[r2SCAN meta-GGA] Ca₂Fe₂N₃ [C2/m, No. 12], uniaxial ε_[010] = -2.4%, ε⊥ = 0: mean distance to the nearest neighbour = 1.997 Å, shortest distance from N to its first shell of neighbours = 1.790 Å, longest distance from N to its first shell of neighbours = 1.924 Å
[HSE06 hybrid DFT] Hf₃ZrNi₄Ga₂Sb₂ [C2, No. 5], uniaxial ε_[001] = +2.4%, ε⊥ = 0: mean distance to the nearest neighbour = 2.564 Å, shortest distance from Sb to its first shell of neighbours = 2.582 Å, longest distance from Sb to its first shell of neighbours = 2.600 Å
[r2SCAN meta-GGA] Sc6MgZnO2 [Fm-3m], +1.6% biaxial strain in the (110) plane, other dimensions held: mean distance to the nearest neighbour = 2.407 Å, shortest distance from Zn to its first shell of neighbours = 3.120 Å, longest distance from Zn to its first shell of neighbours = 3.170 Å
[r2SCAN meta-GGA] C14 Laves phase TiCr₂, -2.25% biaxial strain in (101̄0), no Poisson relaxation: mean distance to the nearest neighbour = 2.470 Å, shortest distance from Ti to its first shell of neighbours = 2.720 Å, longest distance from Ti to its first shell of neighbours = 2.947 Å
[r2SCAN meta-GGA] A15 Zr₃Au, -3% biaxial strain in (110), no Poisson relaxation: mean distance to the nearest neighbour = 2.772 Å, shortest distance from Au to its first shell of neighbours = 2.988 Å, longest distance from Au to its first shell of neighbours = 3.080 Å
[r2SCAN meta-GGA] MoPtAu [Cmmm], on the lattice of MoPdPt: mean distance to the nearest neighbour = 2.725 Å, mean distance from the Au site to its 12 nearest neighbours = 2.790 Å
[r2SCAN meta-GGA] H2V2O5 [C2/m], +2.4% biaxial strain in the (001) plane, other dimensions held: mean distance to the nearest neighbour = 1.404 Å, shortest distance from O to its first shell of neighbours = 1.003 Å, longest distance from O to its first shell of neighbours = 1.792 Å
[r2SCAN meta-GGA] α-V2O5 [Pmmn], +1.5% shear strain between [010] and [001]: mean distance to the nearest neighbour = 1.697 Å, shortest distance from V to its first shell of neighbours = 1.590 Å, longest distance from V to its first shell of neighbours = 2.034 Å
[r2SCAN+D3(BJ)] CaZnAsI [R3̄m, No. 166], [11̄00]–[0001] shear strain: +5.4%: mean distance to the nearest neighbour = 2.788 Å, shortest distance from Zn to its first shell of neighbours = 2.540 Å, longest distance from Zn to its first shell of neighbours = 2.566 Å
[r2SCAN meta-GGA] LaLu₂Co₂B₂O₃ [I4/mmm, No. 139], in the LaY₂Co₂B₂O₃ lattice: mean distance to the nearest neighbour = 2.064 Å, mean distance from the Lu site to its 13 nearest neighbours = 2.703 Å
[DFT (PBEsol)] L10 CoPt [P4/mmm, No. 123], magnetic ordering: 120° spiral: mean distance to the nearest neighbour = 2.622 Å
[r2SCAN meta-GGA] Sn₅SSe₃Te [I4mm, No. 107], in the Pb₅SSe₃Te lattice: mean distance to the nearest neighbour = 2.797 Å, mean distance from the Sn site to its 6 nearest neighbours = 3.133 Å